| crystal | symmetry | system | functional | remark | result |
|---|---|---|---|---|---|
| surface obtained by adsorbing 3.4 HBr per nm² on bare a-InGaZnO4 | - | surface area of 1.16 nm² per cell | r2SCAN+rVV10 | a rebuilt layer, which a real surface needn't reach; from a provisional projection; one patch of a glass that a learned potential made | pre-modification mean ICOHP of the back bonds to O that survive, at surface In that becomes bonded to 1 added Br -4.43 eV; avg. ICOHP (In–O back bonds, intact), after modification, surface In bound to 1 added Br -3.65 eV |
| amorphous SiO2 with 4.1 Si-CH3 per nm² | - | band of the umbrella of CH3 bonded to Si (6 modes per cell), 1.5 nm² cell | r2SCAN+rVV10 | not checked against measurements; one small patch, and a learned potential made the glass | surface-normal component of the infrared intensity per cell 63 km/mol |
| hydroxylated (-111) face of monoclinic-phase HfO2 bearing 2.3 terminal and 2.3 bridging OH groups per square nanometer | - | C atom (in C4H11HfN2; bonded to 2 H, N and Hf) of the adsorbed product of the step O-Hf(NMe2)3* → O-Hf(NMe2)(NMeCH2)* + HNMe2 (earlier: Hf(NMe2)4 binds at O-H and loses NMe2 as HNMe2), adsorption density 0.76 nm⁻² | r2SCAN ΔSCF on r2SCAN+rVV10 geometries | not checked against measurements; the product may have lower forms | C 1s XPS peak shift in binding energy, with C bonded to 3 H and one N in vapor-phase Hf(NMe2)4 set to zero -2.40 eV; C 1s BE shift due to initial-state effects, relative to C with bonds to 3 H and N in Hf(NMe2)4 vapor -0.64 eV; final-state (FS) term of the C 1s CLS vs. C coordinated by 3 H and N in a free TDMAH molecule -1.76 eV |
| one Pt atom on a perfect, vacancy-free 1H-NbS2 ML sheet (freestanding) | - | - | r2SCAN+rVV10 on rev-vdW-DF2 geometries | not checked against measurements; noisy, as this method makes the sheet falsely magnetic | through-sheet diffusion barrier from where the atom lands 2.38 eV; through-sheet diffusion barrier from the deepest site 2.53 eV |
| (0001) face of beta-Si3N4 carrying 6.0 NH2 and 6.0 NH groups per square nanometer | - | etch step (*N)2(*NH)Zr(NH2) + HCl(g) → (*N)2(*NH)ZrCl + NH3(g) (HCl replacing NH2; Zr in place of the reacting Si atom; the site also has a dative bond to *NH), simulation cell of 1.50 nm² | RPBE//r2SCAN+rVV10 | not checked against measurements | reaction energy ΔE_r (free reactants → free products) -1.47 eV; ΔE_rxn from isolated reactants to adsorbed products (before desorption) -1.55 eV; energy required to desorb the volatile reaction product 0.08 eV |
| cadmoselite (CdSe) | - | hydrogen at the selenium position | HSE06 + a hydrogenic model with r2SCAN's band mass | spin-orbit coupling matters here, and is left out; this method missed its lab check | (+/0) level relative to the valence band maximum 1.57 eV; donor ionization energy (+/0) 0.02 eV |
| SiI3N(C(CH3)(NCH(CH3)2))(CH(CH3)2) adsorbed on Ni-terminated δ-Ni2Si(100) (axes b < a < c) | - | - | rev-vdW-DF2 | a lower, chelated state may have been missed | nearest surface Ni distance from adsorbate N 2.02 Å; nearest surface Ni distance from adsorbate I 2.50 Å; longest intra-adsorbate C-C bond length 1.53 Å; maximum C–N bond distance in the adsorbate 1.52 Å; N-Si bond length of the adsorbed species 1.74 Å; maximum Si–I bond distance in the adsorbate 2.55 Å |
| clean (100) surface of TiN | - | reaction [C5H7O2]* + Ru(EtCp)(dmpd) → dmpd* + [C5H7O2]Ru(EtCp)* (Ru(EtCp)(dmpd) = (2,4-dimethylpentadienyl)(ethylcyclopentadienyl)ruthenium) at a full inhibitor layer of acetylacetone (enol) (bound by Hacac → C5H7O2* + ½ H2; 3.4 per nm²), A = 1.78 nm² per cell | rev-vdW-DF2//r2SCAN+rVV10 | not checked against measurements; from a constrained structure, not a true saddle | ΔE_TS (vs. separated reactants) 6.26 eV |
| gas-phase reaction ZrCl2(NMe2)2 → ZrCl(NMe2)2 + Cl | - | - | a collision-limit estimate on ωB97M-V//PBE0-D3(BJ) | not checked against measurements | log₁₀ of the upper-bound high-pressure-limit rate coefficient in s⁻¹ at 200 °C -39.6; log₁₀ of the upper-bound high-pressure-limit rate coefficient in s⁻¹ at 300 °C -29.8; log₁₀ of the upper-bound high-pressure-limit rate coefficient in s⁻¹ at 400 °C -22.9 |
| zinc-blende GeSi | - | manganese at the germanium position, ordered configuration, charge state 0, spin S = 3/2, n_def = 1 × 10²⁰ cm⁻³ | HSE06 (partly with r2SCAN force constants) + T-matrix and Boltzmann transport | the same calculation in r2SCAN missed its lab check; leaves out scattering by the defect's spin or reorientation; rough, as its electronic state depends on the k-points; the real, disordered material conducts heat much less well | relative lowering of the 300 K lattice thermal conductivity 76 %; excess thermal resistivity at room temperature 24 m K/kW |
| gas-phase dissociative electron attachment e⁻ + Cu(acac)(NCMe) → Cu(NCMe) + acac⁻ | - | NCMe: acetonitrile, acac: acetylacetonato | ωB97M-V//ωB97X-D3(BJ) | not checked against measurements | thermochemical threshold at 0 K 1.43 eV |
| zinc-blende CdTe | F-43m, No. 216 | interstitial hydrogen, ground-state configuration in each charge state | DD-r2SCAN | not checked against measurements | lowest principal value of the elastic dipole tensor for q = +1, E_F = E_VBM (positive = expansive) 5.3 eV; P_2 (principal elastic dipole components ordered P_1 ≤ P_2 ≤ P_3, positive = expansive), q = +1, E_F = E_VBM 5.3 eV; largest principal value of the elastic dipole tensor in charge state +1 with the Fermi level at the VBM (positive for lattice expansion) 6.2 eV |
| Ni(dmap) adsorbed on Ni/Si-terminated NiSi(111) | - | dmap: 1-dimethylamino-2-propoxide | r2SCAN+rVV10//rev-vdW-DF2 | the same calculation in rev-vdW-DF2 missed its lab check | formation energy with Ni(s), CH4(g), H2O(g), NH3(g) and H2(g) as reference species 1.80 eV |
| Si–C bond-breaking reaction of Si(OH)3-CH2SiH3 (a cluster modeling SiC or SiCO) with F⁻ in water | - | associative pathway, 3 additional explicit waters, etchant concentration 1 mol/L | ωB97M-V/C-PCM//B3LYP-D4 | this method missed its lab check | ΔG‡(25 °C, largest rise from reactants or any earlier minimum) 125.6 kJ mol⁻¹; log10 k (Eyring, per bond, k in s⁻¹, 25 °C, 1 M etchant) -9.2 |
| (2×1) Si(100) with Cl on every dimer atom, one each | - | etch step (*Ge)2(*GeCl)SiCl + HCl(g) → (*Ge)2SiCl2 + *GeHCl (HCl breaking the Si-Ge dimer bond; Ge in place of three of the site's Si neighbours), surface area of 1.18 nm² per cell | rev-vdW-DF2//r2SCAN+rVV10 | r2SCAN+rVV10 missed its lab check on barriers | activation energy from the adsorbed state 1.62 eV; apparent activation barrier relative to the separated reactants 1.45 eV; reverse reaction barrier 1.32 eV |
| a free-standing (100) film of 4 cation layers cut from β (C2/m) Ga2O3 | - | indexed on a 12.2 × 3.0 × 5.8 Å cell, bare | one-shot HSE06 on r2SCAN+rVV10 orbitals and geometries | not checked against measurements | surface energy (mean of both faces) 0.53 J m-2; energy relative to the bulk β (C2/m) phase 147.1 meV per cation |
| non-crystalline In–Ga–Zn oxide with [In]:[Ga]:[Zn] = 1:2:1 | - | O atom (neighbours Ga at 1.83 Å (which has 4 O), Ga at 1.85 Å (3 O), Zn at 2.04 Å (4 O); 2.93 Å from the defect) at an O vacancy (charge +1; the missing O was bonded to 1 In and 2 Ga; nearest metals Ga at 1.8 Å, Ga at 2.3 Å, In at 3.3 Å, In at 3.3 Å and Ga at 3.5 Å) | HSE06 on r2SCAN geometries | not checked against measurements; a learned potential made the glass; this form is never the stable one in HSE06 | ¹⁷O isotropic hyperfine coupling constant -42.5 MHz; ¹⁷O hyperfine coupling A_xx (smallest-magnitude principal value) -32.0 MHz; intermediate-magnitude principal value of the ¹⁷O hyperfine tensor -32.6 MHz; oxygen-17 principal hyperfine parameter A of largest magnitude -62.9 MHz |
| wurtzite GaN alloyed with In at 33.3% of the cation sites | - | (0001) film, biaxial strain ε = -1%, one quasi-random cation arrangement in a Ga32In16N48 cell | PBEsol | not checked against measurements | static dielectric tensor component ε_11 = ε_22 at constant strain (3 ∥ c) 11.25; static dielectric constant parallel to c at constant strain, ε_∥^S 12.59 |
| H solute atom at the [001] symmetric tilt Σ5 (210) grain boundary in face-centred cubic Ir | - | solute concentration at the boundary of 1 atom/0.83 nm² | RPBE | the same calculation in r2SCAN missed its lab check | impurity segregation energy at the preferred site with respect to an interstitial position in bulk Ir (negative = exothermic) -0.82 eV |
| lone Re atom on a substrate-free h-BN monolayer having a single vacancy at an B site | - | - | r2SCAN+rVV10 | not checked against measurements; leaving the opening costs more | through-sheet diffusion barrier from where the atom lands 1.12 eV |
| wurtzite GaN | P6_3mc, No. 186 | complex formed by iron at the gallium position and a nitrogen vacancy, charge +3, spin 5/2, about C3v symmetry, nucleus: Ga with 4 N at 1.93 to 1.97 Å, 3.29 Å from the atom with the most spin, mean of 6 alike | HSE06 | - | local spin population from Voronoi analysis 0.011 electrons; s contribution to the site's PAW-sphere spin magnetisation 0.003 electrons; p-projected spin magnetization within the atom's PAW sphere 0.006 electrons; d-orbital spin population in the atom's PAW sphere 0.005 electrons |
| 3C-SiC (space group F-43m) with 1.56% of the Si atoms replaced by Ga (7.6×10²⁰ cm⁻³) | - | neutral dopants arranged periodically, fixed undoped r2SCAN cell, without spin-orbit interaction | TASK on r2SCAN geometries | not checked against measurements | ratio of doped to pristine band group velocity at the Fermi level, with supercell folding corrected for 0.89; Fermi-surface spectral weight of the unfolded band 77 %; gallium admixture in the band at the Fermi energy 4.5 %; replaced-atom character of the undoped band at the Fermi surface 0.4 % |
| Cl in place of Al at the IrAl(110) / TaN(0001) (WC-type, Ta-terminated) coincidence interface | - | substituting on the most compressed Al site, one solute atom per 1.14 nm², matched at 9:16 surface cells, rotated by 5.9°, TaN strained by -0.4% and -4.2% | r²SCAN | not checked against measurements; an idealized interface, with no sites tried inside the TaN | segregation energy relative to a substitutional site in bulk IrAl (negative = favorable segregation) 0.47 eV |
| reaction AlH(CH3)2* → Al(CH3)2* + H* on Al-terminated θ-CuAl2(001) precovered with 2.2 acac per nm² | - | 1.83 nm² cell, acac: acetylacetonate | harmonic transition-state theory on rev-vdW-DF2 | this method missed its lab check on clean surfaces' barriers; the surface itself rearranges; the layer rearranges into a lower form than its reference; the layer has a lower arrangement that the search missed; counts from the reactant's rearranged layer | log10(k_1/s⁻¹), forward step, T = 200 °C 8.6; log10(k_1/s⁻¹), forward step, T = 300 °C 9.5; log10(k_1/s⁻¹), forward step, T = 400 °C 10.1 |
| ligand redistribution Hf(CH3O)4(g) + AlH3(g) → HfH(CH3O)3(g) + AlH2(CH3O)(g) | - | - | ωB97X-D3(BJ) | - | distance between the newly bonded Hf and H atoms in the first product 1.87 Å; Mayer bond order between the newly bonded Hf and H atoms in the first product 0.95; charge on Hf in the first product from Hirshfeld population analysis 0.79 e; length of the newly formed Al–O bond in the second product 1.69 Å; BO_Mayer(Al–O) of the new bond in product 2 1.17; Hirshfeld charge on Al in the second product 0.56 e |
| titanium adatom on a free-standing trigonal-prismatic (2H) MoS2 monolayer | - | - | HSE06 | such sites, shapes and spins missed their lab check | spin magnetic moment per supercell, charge state +2 2 μ_B; shortest Ti–S interatomic distance at charge +2 2.43 Å; Ti height above the top atomic layer in charge state +2 1.56 Å; Bader charge of the Ti atom in charge state +2 1.44 e; spin magnetic moment per supercell, charge state +1 3 μ_B; shortest Ti–S interatomic distance at charge +1 2.40 Å |
| CH2CHC(O)CHCCHC* → CHCHC(O)CHCCHC* + H* on Ru(0001) | - | - | rev-vdW-DF2 | - | transition-state C–H bond length for the bond being broken 1.60 Å; imaginary frequency of the transition state (magnitude, rigid slab) 826 1/cm; Q_ads^TS (Bader, net) -1.63 e; ZPE correction to E_a,fwd -0.14 eV |
| gas-phase dissociative ionization e⁻ + RhCp(CO)(PH3) → RhCp(PH3)⁺ + CO + 2 e⁻ | - | - | ωB97M-V//ωB97X-D3(BJ) | not checked against measurements | thermochemical threshold at 0 K 8.31 eV |
| I⁻ + CH2Cl dissociation channel of the weakly bound gas-phase adduct CH2ClI⁻ | - | - | ωB97M-V//ωB97X-D3(BJ) | not checked against measurements | 0 K dissociation energy 0.27 eV |
| Al(CH3)2ClI(a) → Al(CH3)ClI(a) + CH3(a), Al3Sc(111), Al/Sc termination | - | - | harmonic transition-state theory on rev-vdW-DF2 | this method missed its lab check on barriers; a lower path, on which other bonds change too, may exist; the saddle is mainly another motion than the bond's breaking | log10(k_1/s⁻¹), forward step, T = 200 °C 0.7; log10(k_1/s⁻¹), forward step, T = 300 °C 2.6; log10(k_1/s⁻¹), forward step, T = 400 °C 3.9; log10 of the site-normalized backward rate constant in s⁻¹ at unit coverages, 300 °C -0.1 |
| one Pd atom on free-standing monolayer 1H-MoS2 with one S vacancy in the upper face, at 4% biaxial tension | - | where it lands from below | r2SCAN+rVV10 | this method missed its lab check | vertical displacement from the sheet midplane, upward positive -2.71 Å |
| a Si dangling bond (backed by two Ge and one Si) with B in place of the Si near the interface of HfO2/SiO2 on Si0.75Ge0.25(001) strained to Si | - | 0.6 Å into the Si0.75Ge0.25 from interface 4, the lower (001) face of Si0.75Ge0.25 against SiO2 | HISS | one site in one model; not checked against measurements | passivation reaction energy (negative if exothermic) exchanging atoms with α-rhombohedral B and Si (Fermi level at mid-gap of Si0.75Ge0.25) 0.71 eV |